Computed values

At the r²SCAN level, VSi2 (P6222) (C40 structure, uniaxial tension along [2-1-10], all other stress components relaxed) shows an initial modulus of elasticity of 380 GPa.
At the GGA-PBEsol level, flat-held layered hexagonal ZnO containing Se substituents on 8.33% of anion sites (fully relaxed Zn48O44Se4 supercell) (remark: not checked against measurements) shows a cell length a of 3.449 Å and a c-axis lattice parameter of 4.713 Å.
According to r2SCAN molecular dynamics, the recoil ejection of Cu from the surface of initially clean Cu(111) surface with H at a coverage of 9.1 × 10¹⁴ cm⁻² (outward normal kick of 5.27 eV, Cu site with 9 Cu-Cu and 2 Cu-H bonds to the surface, 0.93 Å down from the uppermost atom, 0.66 nm² surface cell at 0 K, one trajectory) has a ΔE_pot(t = 13.99 fs) of 0.28 eV, a ΔE_pot(t = 27.19 fs) of 0.74 eV, a ΔE_pot(t = 40.39 fs) of 1.41 eV, a ΔE_pot(t = 55.79 fs) of 2.30 eV, a ΔE_pot(t = 73.39 fs) of 3.24 eV and a ΔE_pot(t = 97.59 fs) of 4.21 eV.
According to DD-r2SCAN, the complex formed by H in an interstitial position and In incorporated on the Hf sublattice in monoclinic HfO2 (P21/c) (lowest-energy configuration for each charge state) (remark: the pair may not be bound; not checked against measurements) has a relaxation volume at charge -2, Fermi level at the top of the valence band of 9.7 Å³, a relaxation volume in charge state -2 with the Fermi level at the conduction band minimum of 7.2 Å³, a change in formation energy per unit tensile biaxial strain in the (001) plane for charge state -2 with the Fermi level at the valence band maximum of -163 meV/% and a first derivative of the defect formation energy with respect to tensile strain, [100] uniaxial stress, q = -2, Fermi level pinned at the top of the valence band of -172 meV/%.
At the r²SCAN level, one additional N atom incorporated in an amorphous W64B20N16 matrix (average over structural realizations) (remark: not checked against measurements; a site's energy may be too low, if the glass itself settled; a most stable site has a host atom moved to another place, and a lower one may have been missed; a cell of the glass isn't fully settled; a learned potential made the glass) shows a ZPVE correction to the minimum-site solution energy, N2 gas reference of 0.02 eV.
According to rev-vdW-DF2//r2SCAN+rVV10, the reaction BH3(g) → BH2* + H* (dissociative adsorption) at two bonded surface atoms (bare C and bare C) on otherwise H-terminated diamond (110) surface (A = 1.07 nm² per surface cell) (remark: not checked against measurements) has a precursor-state adsorption energy before reaction (negative = bound) of -1.48 eV and an E_rxn (product vs. separated reactants) of -3.00 eV.
According to detailed balance with unit sticking on r2SCAN+rVV10//rev-vdW-DF2, Al(acac)I2 adsorbed on Al/Cu-terminated η2-CuAl(001) (axes b < c < a) (acac: acetylacetonate) (remark: the same calculation in rev-vdW-DF2 missed its lab check on binding energies; some starts fell apart, so it may be short-lived) has a log10 of the rate constant for desorption in s⁻¹ at 200 °C of -6.4, a log10 of the rate constant for desorption in s⁻¹ at 300 °C of -1.8 and a log10 of the rate constant for desorption in s⁻¹ at 400 °C of 1.4.
According to G0W0 from r2SCAN + r2SCAN+rVV10 relaxation energies, Sn incorporated on the As sublattice in ordered AlSb0.5As0.5 (P-4m2) (chemically ordered alloy) (remark: spin-orbit coupling matters here, and is left out; not converged with the cell's size; not checked against measurements) has a transition level ε(0/-) measured from the VBM of 0.45 eV.
At the r2SCAN with HSE06 band edges level, Ru in an interstitial position in ordered In0.5Al0.5P (P-4m2) (remark: a lower state may be missing; such peaks were too low in GaN) shows an emission maximum assuming radiative electron capture by a center of charge +1 of 0.90 eV.
According to r²SCAN, interstitial N near the interface of SiO2 on Si3N4 (1.1 Å into the amorphous SiO2 from interface 2, bonded to 1 N + 1 Si at charge +1, bonded to 3 Si at charge -3) (remark: one site in one model; a metastable level in HSE06; its depth differs with its charge; the same calculation in HSE06 missed its lab check) has a +1/0 CTL referenced to the VBM of amorphous Si3N4 of 0.49 eV.
According to r2SCAN with semicore states, the 36 Ga atoms in amorphous oxide with a metal composition of In:Ga:Zn = 2:3:1 (no defects, quench #3) (remark: such values missed their lab check; a learned potential made the glass) has an avg. ⁷¹Ga QCC magnitude (C_Q, all sites) of 16.4 MHz, an average magnitude of C_Q(⁷¹Ga) for the 22 Ga atoms bonded to 4 O of 17.7 MHz and an average magnitude of C_Q(⁷¹Ga) for the 14 Ga atoms bonded to 5 O of 14.3 MHz.
At the r2SCAN ΔSCF on HSE06 geometries level, a Si atom (bonded to 3 C at 1.86 to 1.97 Å; 1.8 Å from the defect's centre; 7.1 Å into the 4H-SiC from the interface) at a C vacancy (charge 0; 6.9 Å into the 4H-SiC from the interface) in a stack of SiO2/4H-SiC(11-20) (remark: atoms' shifts narrowly missed their lab check; one small model of the interface; the frozen core made Si's shifts 12% too large in test molecules) shows a Si 2p XPS chemical shift from the mean binding energy in the defect-free 4H-SiC interior of -0.47 eV.
According to r²SCAN, N diffusion along the Σ13 (510)[001] symmetric tilt grain boundary in bcc Mo (remark: this method missed its lab check) has a solute segregation energy from the preferred site in bulk molybdenum (negative for binding) of -1.93 eV.
According to PBEsol at r2SCAN's lattice, the complex formed by a missing Zn atom and S incorporated on the O sublattice in zincite (ZnO) (charge 0, Cs symmetry, local vibrational mode: the 2nd highest of 4 found about its light atoms, mostly of atoms other than the defect's S, in a phonon gap) (remark: its lab check passed, but had no case like this) has a harmonic wavenumber ν̃ of 362 cm^-1.
According to r²SCAN, the complex formed by a missing Ga atom and Zr incorporated on the Ga sublattice in beta-Ga2O3 (at Ga sites with 4 O neighbors (average 1.84 Å) and 4 O neighbors (average 1.84 Å), spin moment 2 μB in the +2 charge state and 1 μB in the +1 charge state) (remark: the same atoms are lower as another defect; one charge is never the lowest (negative U); the spin is unsure; the pair isn't bound at some charges; one vibration describes it poorly; the host also self-traps holes; from an extrapolated curve; such barriers missed their lab check, and real ones can be far lower) has a classical hole-capture energy barrier from the crossing of the configuration-coordinate curves, initial charge +1 of 0.23 eV and a Marcus barrier for hole capture in charge state +1 of 0.27 eV.
At the r²SCAN level, an O atom (bonded to 3 In and 1 Zn; 3.93 Å from the defect) at interstitial H (charge -1; as a hydroxyl; nearest metals Ga at 2.6 Å, In at 2.7 Å, In at 2.7 Å, Zn at 2.8 Å and Zn at 2.8 Å) in amorphous oxide with a metal composition of In:Ga:Zn = 3:1:2 (remark: not checked against measurements; a learned potential made the glass; metals trap two of the electrons, and in HSE06 such forms are almost never as stable as charge +1; includes a lasting rearrangement of the glass; without the cell's charged background, about 0.2 eV higher per unit of positive charge; with the core hole its sign may differ) shows an initial-state O 1s core-level binding energy shift relative to the O average in the defect-free film of -0.01 eV and a defect-induced initial-state shift in the O 1s binding energy of the same atom of -0.07 eV.